First-principles data

monoclinic CuAg3Bi2O6 (Pc) by DFT-HSE06 (remark: doubtful: the cell and its end members may not have kept one structure) => energy of mixing from Ag2BiO3 and Cu2BiO3 in the Pc structure -0.052 meV/atom